At the ωB97M-V//ωB97X-D3(BJ) level, gaseous IrH(acac)(OH) (acac: acetylacetonate) shows a lowest-energy spin multiplicity of 1. According to ωB97M-V//ωB97X-D3(BJ), gaseous HfClBr⁻ (anion of: bromochlorohafnium) has a multiplicity of the most stable spin state of 2. At the ωB97M-V//ωB97X-D3(BJ) level, gaseous Ru(C4H6)(CO)⁺ (cation of: (butadiene)(carbonyl)ruthenium) shows a multiplicity of the most stable spin state of 2. At the ωB97M-V//ωB97X-D3(BJ) level, gaseous Ti(OMe)3⁻ (anion of: trimethoxotitanium) (remark: more diffuse functions might bind the anion more) shows a multiplicity of the most stable spin state of 1. At the ωB97M-V//ωB97X-D3(BJ) level, gaseous BrNO (name: nitrosyl bromide) shows a multiplicity of the most stable spin state of 1. At the ωB97M-V//PBE0-D3(BJ) level, gaseous VI shows a multiplicity (2S + 1) of the ground state of 5. At the ωB97M-V//ωB97X-D3(BJ) level, gaseous CoH(SiHCl2)(CO)3 shows a lowest-energy spin multiplicity of 2. At the ωB97M-V//PBE0-D3(BJ) level, gaseous MnCp(CO)2(OH2) shows a multiplicity (2S + 1) of the ground state of 1.